First-principles data

Task: estimate the PBEsol result for a neutral Al vacancy defect (next to 1 As and 3 P) in Al2PAs in R3m, #160 (cell size N_atoms = 28).
Answer: average outward movement of the atoms coordinating the defect site -0.117 angstrom and largest displacement of a host atom 0.296 angstrom